DFT results

According to r²SCAN, Ca$_2$LuRuO$_6$ (No. 1) has a calculated energy gap of 1.4 eV.
At the r²SCAN+rVV10 level, Rb$_2$Pb$_3$O$_7$ (No. 12) shows a ρ of 7.91 g/cm3, an energy above the lowest-energy combination of other phases of 33 meV/atom and an E$_{coh}$ per atom of 3.83 eV/atom.
According to r²SCAN, ScSi$_2$ (No. 63) has a K$_0$ of 94 GPa.
At the r²SCAN+rVV10 level, Ag2Hg(CN)4 (P1) shows a volume of 17 Å³ per atom.
At the r²SCAN level, SrCuO$_3$ (No. 221) shows a volume of 11 Å³ per atom.
According to GGA-PBEsol, CeNiGe (No. 194) has a ΔE(f → empty bands) in the Hubbard-I limit of 1.1 eV.
According to HSE, NaBO$_2$ (No. 167) has a volume of 17 Å³ per atom.
At the r²SCAN+U level, CrTiTaO$_6$ (No. 102) shows a volume of 11 Å³ per atom.